DFT results

compound & space group & case & functional & remark & result \\
\hline
Fe1 Mn1 Se2 & P-3m1, #164 & -2.4% [0001] uniaxial strain, lateral dimensions fixed & optB88-vdW & doubtful & near-Fermi-level density of states (DOS, window half-width ≈ 0.2 eV) 0.456 states/eV per atom; spin polarization ratio near the Fermi energy 23.15 % \\
Nb2CB & R-3m & - & r2SCAN meta-GGA & - & near-Fermi-level density of states (DOS, window half-width ≈ 0.2 eV) 0.371 states/eV per atom; Fermi velocity averaged over the Fermi surface 5.400 10⁵ m/s \\